First-principles data

Compound & Space group & System & Method & Remark & Result \\
\hline
bare monoclinic WO3(001) & - & ordered monolayer of the thiol C8H18S (R-SH → RS* + H*, R = octyl, H* on a surface anion) & rev-vdW-DF2 & this kind of calculation missed its lab check; at one density or more, protons moved, so the layer isn't quite the equation's product & packing density with the lowest energy per molecule (out of 1.84 and 3.69) 3.69 molecules/nm² \\
monoclinic HfO2 & - & pair made of a Mg-on-Hf substitution and a N-on-O substitution, charge +2, spin 1/2, on the O site with 3 Hf at a mean 2.08 Å, about C1 symmetry, nucleus: Hf with 7 O at 2.03 to 2.44 Å, 3.51 Å from the atom with the most spin & HSE06 & - & net spin on the atom (in its Voronoi cell) 0.003 electrons; net d spin on the atom (in its PAW sphere) 0.002 electrons \\
surface reaction SiFCH3_ads → CH3_ads + SiF_ads at the Ni/Si-terminated (111) surface of NiSi & - & - & r²SCAN+rVV10//rev-vdW-DF2 & not checked against measurements & reaction energy (each species adsorbed separately) -0.91 eV \\
HfZrO4 & No. 7 & pair made of a F-on-O substitution and a N-on-O substitution, polar orthorhombic phase, Hf and Zr in alternate (001) planes, charge -2, on the O site with 2 Zr at 2.04 to 2.16 Å and 1 Hf at 2.13 Å and the O site with 2 Hf at 2.12 to 2.24 Å and 2 Zr at 2.15 to 2.26 Å, atom: N with 2 Zr at 2.12 to 2.13 Å, 2 Hf at 2.12 to 2.16 Å and 3 O at 2.59 to 2.69 Å, part of the defect & HSE06 ΔSCF on r²SCAN geometries & such values missed their lab check & core-level N 1s binding-energy shift (relative to N on O's site at charge -1) -0.05 eV \\
single O2 molecule in an interstitial position in amorphous 1:2 In-Ga oxide & - & at a site beside a void where it rests at charge 0 as a triplet O2 molecule, with O bonded to no metal, and O bonded to no metal, Fermi level at the conduction band minimum, against O2 gas & DD-PBE0 & a learned potential made the glass; not checked against measurements, and a related check on crystals missed; without dispersion; one site in one model; includes a lasting rearrangement of the glass & formation energy (charge -2) -0.54 eV \\
isolated Mo adatom on 2 ML of pseudomorphic Au on Ru(0001) & - & - & PBEsol & the same calculation in r2SCAN+rVV10 missed its lab check on metal adatoms; the added element's arrangement is assumed & adsorption energy from the free atom (negative if bound) -3.087 eV \\
additional gold atom in the amorphous Ta50Si20N30 matrix & - & relaxed from the largest voids, mean over sites & RPBE on r²SCAN geometries & not checked against measurements; a learned potential made the glass; the glass settled further at some sites & solution energy (against bulk Au) 0.63 eV \\
bare W(110) as against amorphous Ta2O5 with 4.7 × 10¹⁴ OH/cm² & - & initial uptake of tetrakis(dimethylamido)hafnium after the inhibitor trimethoxy(propyl)silane (100 Pa; a layer with a one-molecule gap in each cell wherever it stays), precursor at 10 Pa & transition-state theory on optB88-vdW//r²SCAN+rVV10 (no better than guessing on published processes) & r2SCAN+rVV10 missed its lab check on sticking probabilities; first steps on ideal surfaces, not a film's selectivity; one patch of a glass that a learned potential made; the slab has a lower form; this approach missed its lab check on selectivity; uptake on Ta2O5 may be too high & log10 of the uptake rate on W(110) over that on Ta2O5 (150 °C) 0.0 \\
Ni2Si & Pnma & H migration by the interstitial mechanism, no tunneling, in the fastest direction, along [010] & r²SCAN+rVV10 + harmonic transition-state theory on rescaled r²SCAN geometries and vibrations & not checked against measurements; reaching this path from the most stable site may cost more & log10 of the diffusivity in m²/s (100 °C) -12.7; log10 of the diffusivity in m²/s (400 °C) -9.7; log10 of the diffusivity in m²/s (800 °C) -8.3; activation energy of diffusion (Arrhenius slope at 400 °C) 0.50 eV; log10 of the diffusion prefactor D0 in m²/s (400 °C) -6.0 \\
Si28B6P4O75 model of BPSG with three B and two P for every 14 Si & - & one H2O molecule, at one cell's bottleneck, in a ring of 8 Si, 2 B, 1 P and 11 O atoms, centred 2.04 Å from the nearest atom of the undisturbed glass, closest contact H to O 1.58 Å & r²SCAN on r²SCAN+rVV10 geometries & not checked against measurements; the glass is a bond-switching model; a lower path may be missing & barrier to permeation (highest point of the easiest path through the glass, relative to the free gas) 0.36 eV; barrier to diffusion (highest point of the easiest path through the glass, relative to the lowest site) 0.84 eV \\
Σ5 (430)/(100)[001] asymmetric tilt grain boundary in bcc Ta & - & - & RPBE & the same calculation in r2SCAN missed its lab check & grain boundary energy 1.468 J/m² \\
P substituting for Al at the Σ3 (112)[1-10] symmetric tilt grain boundary in CsCl-type RuAl & - & most stable site, one solute atom per 0.87 nm² & r2SCAN & the host has moments that may be an artifact & shortest P-Ru distance from the solute 2.37 Å; shortest P-Al distance from the solute 2.77 Å; Bader charge of the P solute -0.39 e; Voronoi volume of the P solute 12.7 Å³ \\
hydrogen-terminated Si(001)-2×1 surface with SB steps in the rebonded configuration & - & reaction H* + H* → H2(g) (recombinative desorption) at the two atoms of the upper terrace's last dimer (Si-H and Si-H), 4.73 nm² cell & HSE06-D3(BJ)//r²SCAN+rVV10 & not checked against measurements; a bare dimer is flat rather than buckled in some state & reaction energy (to the separated products) 2.09 eV; reaction energy (to the adsorbed products, before desorption) 2.04 eV; desorption energy of the gaseous product 0.06 eV \\
gaseous BF3(SMe2) & - & name: (dimethyl sulfide)trifluoroboron & PBE0-D3(BJ)//ωB97X-D3(BJ) & not checked against measurements & vertical ionization energy 10.32 eV; adiabatic ionization energy (the cation is in loosely held pieces) 8.76 eV; adiabatic electron affinity (the anion is in loosely held pieces) 0.30 eV; anion vertical detachment energy (the anion is in loosely held pieces) 3.90 eV \\
oxygen vacancy with incorporated nitrogen near the interface between amorphous HfO2 and the amorphous In2O3 beneath it & - & 5.4 Å into the amorphous HfO2 from interface 1 & TASK & one site in one model; the defect moves or rebonds away from this site; includes a wider rearrangement of the stack; an unsure charge correction; the same calculation in HSE06 missed its lab check & transition level above valence band of amorphous In2O3 (+4/+1) 0.83 eV \\
h-BN & No. 194 & C-on-N substitution, at the measured lattice, charge 0, spin 1/2, about D3h symmetry, nucleus: B with 3 N at 1.44 to 1.45 Å, 3.85 Å from the atom with the most spin, mean of 6 alike & PBEsol on HSE06 geometries & - & isotropic ¹¹B hyperfine coupling a -1.46 MHz; axial ¹¹B hyperfine coupling b (A∥ = a + 2b) 0.35 MHz; quadrupole coupling eQVzz/h of ¹¹B 3.48 MHz; net spin on the atom (in its Voronoi cell) 0.001 electrons \\
clean monoclinic ZrO2(-111) surface & - & etch step *ZrBr + HBr(g) → *ZrBr-Br + H (on 1 O) (HBr splitting its H-Br bond; once the site has reacted with 1 HBr), 1.33 nm² cell & RPBE//r²SCAN+rVV10 & not checked against measurements; other bonds change too; the product isn't quite the equation's & reaction energy (from the separated reactants to the product) -0.40 eV \\
a Si dangling bond (backed by three O) near the interface of SiO2 on Si0.5Ge0.5(001) strained to Si & - & 3.6 Å into the amorphous SiO2 from interface 2, total charge 0, reaction: Si• + H2O → Si-OH + H & HSE06 & one path at one site in one model; an end point may not be fully relaxed; the path dips below its end; not checked against measurements & energy of the final state relative to the neutral dangling bond alone and H2O in the gas -0.47 eV \\
amorphous multicomponent oxide with In, Ga and Zn cations in a mole ratio of 1:3:6 & - & O atom (bonded to 1 In and 2 Zn; 2.99 Å from the defect) at an O vacancy holding two H (charge 0; as two H on metals; the missing O was bonded to 1 Ga and 3 Zn; nearest metals Zn at 2.0 Å, Zn at 2.1 Å, Ga at 2.6 Å, Zn at 2.8 Å and Zn at 3.3 Å) & r2SCAN & such values missed their lab check; a learned potential made the glass & quadrupole coupling C_Q of ¹⁷O 5.31 MHz; field-gradient asymmetry η 0.29 \\
reaction 2 Ru(C6H6)(chd)(g) + 6 SiH3Cl(g) → Ru2Si3(s) + 2 C6H6(g) + 3 SiCl2(g) + 6 C2H2(g) + 11 H2(g) & - & chd: 1,3-cyclohexadiene & CCSD(T) with measured sublimation enthalpies and rev-vdW-DF2's formation energy of the solid & - & reaction enthalpy at 298 K 11.40 eV \\
isolated neutral Mn–Ni diatomic system & - & lowest electronic state found, spin-unrestricted & scalar-relativistic r²SCAN & - & net number of unpaired spins (1.2 Å apart) 3; net number of unpaired spins (1.3 Å apart) 5; net number of unpaired spins (1.4 Å apart) 5; net number of unpaired spins (1.5 Å apart) 5; net number of unpaired spins (1.6 Å apart) 5; net number of unpaired spins (1.8 Å apart) 5 \\
H-terminated Ge(100)-(2×1) (one H per dimer atom) & - & etch step (*Ge)2(*GeH)GeH + HCl(g) → (*Ge)(*GeH)GeHCl + *GeH (HCl breaking the Ge-Ge back bond), 1.28 nm² cell & r²SCAN+rVV10 & its k-points omit Γ, so the gap may be too wide & highest occupied level of the slab (before the step, relative to vacuum) -4.93 eV; lowest unoccupied level of the slab (before the step, relative to vacuum) -3.54 eV \\
amorphous InGaZnO4 of low density (5.24 g/cm³) & - & O atom (bonded to 2 In and 1 Zn at 1.89 to 2.09 Å), defect-free, quenched sample 3 & LAK on r²SCAN geometries & such values missed their lab check; a learned potential made the glass; the sign means little, as η is near 1 & quadrupole coupling C_Q of ¹⁷O -2.95 MHz \\
monoclinic (P21/c) ZrO2 with Zn on 6.25% of the cation sites and compensating vacancies on 3.12% of the O sites & - & stress-free, one quasi-random Zr30Zn2O62 cell & r2SCAN & not checked against measurements & energy relative to the polar Pca21 phase -51.6 meV per formula unit \\
BH2 adsorbed on Mo(110) precovered with 5.3 Cl per nm² & - & 1.12 nm² cell & rev-vdW-DF2 & the layer rearranges into a higher form than its reference, and a lower one may exist & shortest bond from adsorbate B to surface Mo 2.19 Å; shortest bond from adsorbate H to surface Mo 1.88 Å; longest B-H bond length within the adsorbate 1.30 Å \\
Fd-3m germanium host with aluminum impurities at 3.12% occupancy of the Ge site (1.4×10²¹ cm⁻³) & - & periodic array of neutral dopants, at the undoped r2SCAN lattice, no spin-orbit coupling, conduction band edge taken at L & TASK on r²SCAN geometries & not checked against measurements & Fermi level below the valence band edge (undoped host with as many holes in jellium) 0.540 eV \\
amorphous multicomponent oxide with In, Ga and Zn cations in a mole ratio of 3:1:1 & - & O atom (bonded to 4 In at 2.15 to 2.23 Å), defect-free, quenched sample 4 & r2SCAN & such values missed their lab check; a learned potential made the glass & quadrupole coupling C_Q of ¹⁷O 1.98 MHz; field-gradient asymmetry η 0.44 \\
otherwise H-covered 4H-SiC(000-1) with bilayer steps & - & reaction PH3(g) → PH2* + H* (dissociative adsorption; PH2 goes to the Si atom and H to the C atom) at an atom of a step's edge and the lower terrace's nearest (bare Si and bare C), 2.62 nm² cell & HSE06-D3(BJ)//r²SCAN+rVV10 & not checked against measurements & adsorption energy before reaction (negative if bound) -1.66 eV; reaction energy (from the separated reactants to the product) -3.99 eV \\
amorphous ternary oxide containing indium and zinc in a mole ratio of 1 to 3 & - & O atom (bonded to 1 In and 3 Zn at 1.95 to 2.11 Å), defect-free, quenched sample 4 & r²SCAN with semicore states & such values missed their lab check; a learned potential made the glass & quadrupole coupling C_Q of ¹⁷O -1.72 MHz \\
cubic Laves phase SrPd2 & No. 227 & r2SCAN structure & r²SCAN + Boltzmann transport with a constant mean free path & this method missed its lab check; the mean Hall coefficient's sign depends on the scattering that is assumed & ordinary weak-field Hall coefficient at 295 K (negative if electron-like) -17.0 ×10⁻¹⁰ m³/C \\
HNMe2 adsorbed on W(110), with half a layer of O in threefold hollows (2×1) & - & coverage 0.88 per nm², intact & rev-vdW-DF2 & not checked against measurements & adsorption energy (negative if bound) -1.25 eV \\
missing oxygen atom in amorphous In-Ga-Zn oxide with In, Ga and Zn in the atomic ratio 10:1:1 & - & 177-atom sample no. 6, Fermi level at the conduction band minimum, against ½O2 & HSE06 & a learned potential made the glass; not checked against measurements; corrected for the glass's own relaxation & lowest formation energy plus long-range migration barrier (charge +2) 2.04 eV \\